Computed values

- bare Ru(0001), surface Ru atom (bonded to H and 9 Ru; level with the adsorbate-free surface's top heavy atom) beside intact adsorbed NEt3, coverage 0.99 per nm²: r²SCAN+rVV10 Ru–H bond length 2.04 Å, min. Ru-Ru bond distance 2.57 Å, longest Ru–Ru bond length 2.73 Å